| Crystal | Symmetry | System | Functional | Result |
|---|---|---|---|---|
| BeHg$_4$Te$_5$ | I$\bar{4}$, #82 | +1.6% biaxial strain in the (001) plane | hybrid DFT (HSE06) | calculated E$_g$^dir 0.537 eV |
| Ta$_7$Co | Im$\bar{3}$m, #229 | on the lattice of V7Co | DFT (PBEsol) | total magnetic moment per atom 0.0 μB/atom |